formula & system & method & calculated band gap E$_g$ [eV] \\
\hline
aluminum (Al) & (10$\bar{1}$1) thin film, about 11 Å thick, with Co for the outermost Al & GGA-PBEsol & 0.00 \\